DFT results

We ran DFT-PBEsol on Mg3SbAs in C2/m (remark: doubtful: the cell and its end members may not have kept one structure) and found that its energy of mixing from Mg3Sb2 and Mg3As2 in the P-3m1 structure is 20.09 meV/atom.